DFT-r2SCAN predicts that Sc2CF2 (C2/m) has a volume of 15.3 Å³ per atom.
DFT-r2SCAN predicts that Ru$_2$HfSi (No. 225) has a volume of 14.5 Å³ per atom.
r2SCAN+U gives LiAgCu$_2$O$_4$ (No. 12) a volume of 10.6 Å³ per atom.
DFT-r2SCAN gives VTc$_6$Ge (No. 123) (spin-paired calculation) a volume of 14.1 Å³ per atom.
DFT-PBEsol predicts that Sc2IrZn (Fm-3m) has a volume of 16.9 Å³ per atom.
r2SCAN+rVV10 gives Tl2PdAs4Se6S2 (P-1) a volume of 26.1 Å³ per atom.
DFT-r2SCAN predicts that ZrTa2O7 (I-4m2) has a volume of 14.0 Å³ per atom.
r2SCAN+rVV10 gives Be$_5$PoTe$_4$ (No. 119) a volume of 22.9 Å³ per atom.